| Formula | Space group | Theory | Remark | ΔH$_{mix}$ relative to Bi$_2$Sn$_2$O$_7$ (Fd$\bar{3}$m) and Sb$_2$Sn$_2$O$_7$ (Fd$\bar{3}$m) [meV atom⁻¹] |
|---|---|---|---|---|
| BiO$_7$SbSn$_2$ | Imma | revPBE+D3(BJ) | doubtful: it includes the strain energy of another functional's geometry | -1.611 |